K4NaAlO4 (space group I222), site: K | r2SCAN+U ΔSCF estimate, scaled to measurement | predicted lowest 4f → 5d excitation energy of Eu²⁺ 1.99 eV
KSrP (space group No. 62) | r2SCAN+U ΔSCF, scaled to measurement | predicted lowest 4f → 5d excitation energy of Eu²⁺ 2.20 eV
SrAl2S4 (space group I-42d) | r2SCAN+U ΔSCF, scaled to measurement | predicted lowest 4f → 5d excitation energy of Eu²⁺ 2.66 eV
calcium azide (Ca(N<sub>3</sub>)<sub>2</sub>) (space group No. 70) | r2SCAN+U ΔSCF, scaled to measurement | predicted lowest 4f → 5d excitation energy of Eu²⁺ 2.44 eV
rubidium tetrafluoroborate (RbBF<sub>4</sub>) (space group No. 137) | r2SCAN+U ΔSCF, scaled to measurement | predicted lowest 4f → 5d excitation energy of Eu²⁺ 3.83 eV
K2SiH3Br (space group R3m) | r2SCAN+U ΔSCF estimate, scaled to measurement | predicted lowest 4f → 5d excitation energy of Eu²⁺ 2.62 eV
CsBa<sub>2</sub>Br<sub>3</sub>Cl<sub>2</sub> (space group No. 14) | r2SCAN+U ΔSCF, scaled to measurement | predicted lowest 4f → 5d excitation energy of Eu²⁺ 3.06 eV